DFT results

| Formula | Space group | Theory | Result |
|---|---|---|---|
| cubic Co2Ta4N | #227 | r2SCAN | magnetic polarization J 0.36 T; Fermi-level spin polarization -59 % |
| trigonal TiYSbO6 | #163 | r2SCAN | band-gap shift per unit pressure 16.3 meV/GPa; computed change in band gap per unit volumetric strain -2.53 eV; computed logarithmic volume derivative of the minimum direct bandgap -2.79 eV; bulk modulus under hydrostatic loading 155 GPa |
| triclinic SrMg2As2O8 | #2 | HSE06 | computed E_g 5.7 eV |
| ScZrN2 | P4/mmm | r2SCAN | mean Bader effective charge Q_B of Sc 1.80 e; mean Bader effective charge Q_B of Zr 2.09 e; mean Bader effective charge Q_B of N -1.94 e |
| tetragonal Ru2YbGe2 | #139 | r2SCAN | imaginary part of the dielectric constant due to interband transitions at 3 eV 12; imaginary part of the dielectric constant due to interband transitions at 5 eV 8.5 |
| tetragonal Mn3NbTa2 | #123 | r2SCAN | reflectance (λ = 450 nm) 62 %; reflectance (λ = 550 nm) 62 %; reflectance (λ = 633 nm) 59 %; reflectance (λ = 650 nm) 59 % |
| tetragonal Cs5S3 | #87 | HSE06 | computed E_g 2.4 eV |
| monoclinic Ni2Sr2As2N | #12 | r2SCAN | free-carrier plasma energy without interband screening 3.23 eV; lowest unscreened intraband plasma energy over electric-field directions 1.67 eV; lowest-energy plasmon 14.70 eV; plasmonic quality factor −ε_1/ε_2 at 633 nm 0.45; fraction of incident sunlight absorbed by an opaque specimen 49 %; fraction of daylight transmitted by a 10-nm-thick film 58 % |
| rhombohedral ZnAg3Na2 | #166 | r2SCAN | Ag 4d contribution to N(E_F) in states per eV per Ag atom 0.035; Zn 3d contribution to N(E_F) in states per eV per Zn atom 0.004 |
| orthorhombic Pd5Mn3 | #65 | r2SCAN | mean Bader effective charge Q_B of Mn 0.87 e; mean Bader effective charge Q_B of Pd -0.52 e |
| monoclinic NiAsO4·H2O | #15 | r²SCAN+U | number of 4p electrons per arsenic atom in filled states 1.2; occupied As 4p band center relative to the valence band maximum -4.74 eV; number of 2p electrons per oxygen atom in filled states 5.0; occupied O 2p band center relative to the valence band maximum -2.93 eV |
| tetragonal Pd5FeTe | #123 | r2SCAN | Fe 3d contribution to N(E_F) in states per eV per Fe atom 1.17; Pd 4d contribution to N(E_F) in states per eV per Pd atom 0.32; Te 5s contribution to N(E_F) in states per eV per Te atom 0.073; Te 5p contribution to N(E_F) in states per eV per Te atom 0.51 |
| YNb2Ga4 | I4/mmm | r2SCAN | main component V_zz of the EFG tensor at Ga -8.32 ×10²¹ V/m²; gallium electric field gradient (EFG) asymmetry parameter 0.04; magnitude of C_Q(Ga) 34.4 MHz; highest Ga NQR frequency 17.2 MHz |
| Ba3Gd2O7 | I4/mmm | r2SCAN | magnetic polarization J 0.65 T; Fermi-level spin polarization 100 % |
| BaCaSe2 | R-3m | r²SCAN+rVV10 | conduction-band effective mass parallel to the ab plane 0.42 mₑ; electron effective mass along c 0.41 mₑ |
| cubic ZrSr6O8 | #225 | r²SCAN shifted to the HSE06 gap | lowest photon energy with direct absorption coefficient α_dir ≥ 10 μm⁻¹ 5.57 eV; direct optical absorption coefficient α at λ = 589 nm 0.00 per μm; ideal solar cell efficiency η (thickness L = 0.5 μm, direct absorption) 0.0 % |